| Formula | Space group | Case | Method | Remark | Result |
|---|---|---|---|---|---|
| Ga3Zn3Hf | R-3m | - | PBEsol | - | electronic density of states near the Fermi level (within about 0.4 eV) 0.283 states/eV per atom |
| L12 Ir3Sc | - | - | r2SCAN | - | electronic density of states near the Fermi level (within about 0.4 eV) 0.873 states/eV per atom |
| delta-WN | P-6m2 | tungsten-site nickel, substituted fraction x = 1/18 | rev-vdW-DF2 | - | electronic density of states near the Fermi level (within about 0.4 eV) 0.445 states/eV per atom |
| AlV7 | Cmmm | neutral aluminum vacancy, 32 atoms/cell | r²SCAN+rVV10 | - | electronic density of states near the Fermi level (within about 0.4 eV) 1.190 states/eV per atom |
| GaIn3Mg4Ba2 | P-4m2 | neutral magnesium vacancy (site 2 of 3), 30 atoms/cell | HSE06 | doubtful: the average over energy may be far from the value at the Fermi level itself, and can even change the other way | electronic density of states near the Fermi level (within about 0.4 eV) 0.468 states/eV per atom |
| AlCo2Ta | Fm-3m | tantalum-site lanthanum, substituted fraction x = 1/8 | mBEEF | - | electronic density of states near the Fermi level (within about 0.4 eV) 0.332 states/eV per atom; spin polarization P close to the Fermi level 65.26 %; net spin magnetization integrated over the cell 14.09 Bohr magnetons; highest spin magnetic moment among all atomic sites 1.155 Bohr magnetons |
| Co7Pd2Ni | P3m1 | Cu substituting for Co (site 4 of 7), 3.57% Cu | optPBE-vdW | - | electronic density of states near the Fermi level (within about 0.4 eV) 1.060 states/eV per atom; spin polarization P close to the Fermi level -66.73 %; net spin magnetization integrated over the cell 50.65 Bohr magnetons; highest spin magnetic moment among all atomic sites 1.791 Bohr magnetons |
| TcRb2F6 | P-3m1 | neutral rubidium vacancy, 27 atoms/cell | N12 | doubtful: the average over energy may be far from the value at the Fermi level itself, and can even change the other way | electronic density of states near the Fermi level (within about 0.4 eV) 0.965 states/eV per atom |
| Ga3Au4Ba2Sb | P-4m2 | antimony-site arsenic, substituted fraction x = 1/4 | PBEsol | - | electronic density of states near the Fermi level (within about 0.4 eV) 0.505 states/eV per atom |
| InCo4Se8 | F-43m | neutral cobalt vacancy, 26 atoms/cell | PBEsol | - | electronic density of states near the Fermi level (within about 0.4 eV) 0.642 states/eV per atom |
| MoW2TaAs6 | Cm | - | HISS | - | electronic density of states near the Fermi level (within about 0.4 eV) 0.297 states/eV per atom |
| ordered ScTe0.25Se0.75 | Pmmm | neutral oxygen at an interstitial site, 32 atoms/cell | HSE06 | doubtful: the average over energy may be far from the value at the Fermi level itself, and can even change the other way | electronic density of states near the Fermi level (within about 0.4 eV) 0.470 states/eV per atom |